Computed values

Ge3N4 (germanium nitride) (I-43d, #220), carbon at the nitrogen position (C_N), 1 in 16 / HSEsol / calculated largest energy gap near the Fermi level: 2.270 eV / calculated gap between the highest occupied and lowest unoccupied levels: 2.270 eV / total spin magnetic moment of the cell: 1 Bohr magnetons / highest spin magnetic moment among all atomic sites: 0.408 Bohr magnetons
Al2InScO6 (R3, #146), neutral indium antisite on the scandium site (In_Sc), 40-atom cell / rev-vdW-DF2 / calculated largest energy gap near the Fermi level: 3.456 eV / calculated gap between the highest occupied and lowest unoccupied levels: 3.456 eV
low cristobalite (silica) / DFT (LDA) / calculated largest energy gap near the Fermi level: 5.418 eV / calculated gap between the highest occupied and lowest unoccupied levels: 5.418 eV; vs measured: SiO2 (hexagonal, P3121): band gap 8.9 eV (direct)
Si2CO6 (C2, #5) / HSE06@PBE / calculated largest energy gap near the Fermi level: 8.444 eV / calculated gap between the highest occupied and lowest unoccupied levels: 8.444 eV
Na4Cl3Br (Immm), under -0.75% of biaxial strain in the (100) plane / hybrid DFT (HSE06) / calculated largest energy gap near the Fermi level: 6.072 eV / calculated gap between the highest occupied and lowest unoccupied levels: 6.072 eV
ZrSSe (C2/m, #12), neutral sulfur antisite on the selenium site (S_Se), 36-atom cell / DFT (LDA) / calculated largest energy gap near the Fermi level: 0.546 eV / calculated gap between the highest occupied and lowest unoccupied levels: 0.546 eV; vs measured: ZrSSe (P-3m1): band gap 1.46 eV (single crystal, n-type, approximate)
HfZrO4 (Pban) / DFT (PBEsol) / calculated largest energy gap near the Fermi level: 4.186 eV / calculated gap between the highest occupied and lowest unoccupied levels: 4.186 eV
Bi2InSbS2Te4, sheet / hybrid DFT (HSE06) / calculated largest energy gap near the Fermi level: 1.329 eV / calculated gap between the highest occupied and lowest unoccupied levels: 1.329 eV
In2Bi2As3Br3, neutral arsenic antisite on the indium site (As_In) (next to 1 As and 5 Br) in a sheet, 20-atom cell / HSE06@PBE / calculated largest energy gap near the Fermi level: 1.026 eV / calculated gap between the highest occupied and lowest unoccupied levels: 1.026 eV
beta-silicon nitride, neutral interstitial silicon (Si_i), 28-atom cell / PBE0@PBE (remark: doubtful) / calculated largest energy gap near the Fermi level: 2.584 eV; vs measured: undoped Si3N4 (amorphous): band gap 5.0 eV (stoichiometric)
ordered W0.5Mo0.5S1.5Te0.5, two-dimensional structure / hybrid DFT (HSE06) / calculated largest energy gap near the Fermi level: 2.017 eV / calculated gap between the highest occupied and lowest unoccupied levels: 2.017 eV
WMoCuLi2O8 (P1, #1) / HSE03 (remark: doubtful) / calculated largest energy gap near the Fermi level: 3.012 eV
ordered ZnSe0.5Te0.5 (R3m, #160), neutral tellurium antisite on the selenium site (Te_Se), 28-atom cell / HSE06@PBE / calculated largest energy gap near the Fermi level: 1.711 eV / calculated gap between the highest occupied and lowest unoccupied levels: 1.711 eV; vs measured: undoped ZnSe0.5Te0.5 (alloy, F-43m): band gap 2.3 eV
PdS2 (palladium disulfide), neutral palladium vacancy (V_Pd) in a sheet, 24-atom cell / HSEsol / calculated largest energy gap near the Fermi level: 1.335 eV / calculated gap between the highest occupied and lowest unoccupied levels: 0.201 eV
Ag2InGaS4 (I-4), neutral Ag-on-Ga antisite, 32-atom cell / revPBE / calculated largest energy gap near the Fermi level: 0.613 eV / calculated gap between the highest occupied and lowest unoccupied levels: 0.000 eV
ordered CdS0.75Se0.25 (P-43m, #215) / DFT (PBEsol) / calculated largest energy gap near the Fermi level: 0.732 eV / calculated gap between the highest occupied and lowest unoccupied levels: 0.732 eV